DFT results

According to r2SCAN, YbCoC2 (space group Amm2) has a volume of 11.7 Å³ per atom. According to r2SCAN, a neutral Al vacancy (V_Al) in Mn4GaAl (space group P-1) (in the aluminum-rich limit) has a formation energy of 1.82 eV. According to HSE06, the (100) face of Y2VO4(PO4) (space group I-4m2) (outermost layer O, subsurface O and Y2VO4P, from the bulk band edges) has an electron affinity of 3.97 eV. At the HSE06 level, a random solid solution of Te1.111Si1.889N4 (space group P63/m) (remark: The cell didn't keep the structure that is given, since its atoms moved up to 1.8 Å from their sites, so its values are those of a distorted form) shows a calculated band gap with spin-orbit coupling of 2.04 eV. At the HSE06 level, Al on Mg's site in MgCd3Te4 (space group I-42m) shows a transition level above valence band (+1/0) of 1.99 eV and a transition level below conduction band (+1/0) of 0.02 eV. According to r2SCAN with HSE06 band edges, an Y vacancy (V_Y) in Y3ScO6 (space group R-3) has a transition level above valence band (+1/0) of 1.08 eV, a transition level below conduction band (+1/0) of 5.14 eV, a transition level above valence band (-2/-3) of 2.07 eV and a transition level below conduction band (-2/-3) of 4.15 eV. According to r2SCAN+U+rVV10, CrIrBr6 (space group C2) has a layer electron affinity of 4.72 eV, a layer net moment of 3 μB per formula unit, a layer thickness between outermost nuclei of 2.86 Å, a layer strain when freed of 0.0 %, a layer spacing in the crystal of 6.10 Å and a shortest contact between layers of 3.80 Å. At the r2SCAN level, LaIr3Si7(0001) surface (space group R-3c) (outermost layer La, subsurface 3 Si) shows a work function of 3.27 eV.